Task: estimate the BEEF-vdW result for Pd₄Ge [P2/m].
Answer: cell volume per atom 16.7 Å³ per atom

Q: What does DFT (PBEsol) give for AuRbI₂ [P6₃/mmc]?
A: The bulk modulus K is 7 GPa.

Task: estimate the hybrid DFT (HSE06) result for Cu2ZnSnS4 [I-4] (+2% uniaxial strain along [001]).
Answer: mean transverse normal strain -0.756 %

Q: What does DFT (r2SCAN) give for CdIn2GeO6 [R3]?
A: The calculated E_g (direct) is 1.880 eV.

Task: estimate the rVV10 result for InBi₃Se₃Te₃ [R3m].
Answer: E_form -0.30 eV atom⁻¹

Task: estimate the hybrid DFT (HSE06) result for MnAu₂ [C2/m].
Answer: cell volume per atom 17.2 Å³ per atom

Q: What does hybrid DFT (HSE06) give for CoPS [Pmn2₁] (under uniaxial strain of +2% in the [100] direction, other dimensions fixed)?
A: The lowest zone-center optical phonon frequency (negative if imaginary) is 202.2 cm^-1.

Task: estimate the PET-OMat-S (machine-learned potential) result for NaTbO2 [I41/amd] (-1% biaxial strain in the (001) plane) (remark: without LO-TO splitting).
Answer: highest phonon wavenumber at q = 0 (without LO–TO splitting) 403 cm^-1

Q: What does LDA (VWN) give for Pt₁₀RhIr [I4/mmm]?
A: The density of states N(E) averaged over approximately E_F ± 0.4 eV is 1.485 states/eV per atom.

Task: estimate the hybrid DFT (HSE06) result for Ba₂Te₂SeS [P1] (biaxial ε_∥ = +2.4%, (001) plane).
Answer: calculated band gap 1.49 eV

Q: What does DFT (r2SCAN) give for ScY₂CdN [P4/mmm] (lattice parameters set to MgY₂ScN values)?
A: The avg. NN distance r_NN is 2.533 Å and the average nearest-neighbor distance at the 12-coordinate Cd site is 3.376 Å.

Q: What does DFT (PBEsol) give for Sn₄PbSeTe₄ [I4mm]?
A: The lowest zone-center optical phonon frequency (negative if imaginary) is -56.80 cm^-1.